Computed values

| Formula | Space group | Case | Functional | Remark | Result |
|---|---|---|---|---|---|
| Cu6Hg3As4S12 | R3 | As vacancy, site 9b at 0.17 0.12 0.99, in the growth that favours it most | r2SCAN with HSE06 band edges | further charges may be stable | formation energy with Fermi level at valence band top (charge +1) 1.50 eV; formation energy with Fermi level at valence band top (charge -1) 1.80 eV; formation energy with Fermi level at valence band top (charge -2) 2.76 eV; formation energy with Fermi level at valence band top (charge -3) 4.04 eV |
| GeTa2O6 | Cc, No. 9 | vacancy on the O sublattice (V(O)), 4a (0.42, 0.42, 0.08), allowed μ_i giving the lowest defect ΔH_f | r2SCAN with HSE06 band edges | - | formation energy with Fermi level at valence band top (charge +2) -1.42 eV; formation energy with Fermi level at valence band top (charge +1) 0.68 eV; formation energy with Fermi level at valence band top (charge 0) 2.91 eV |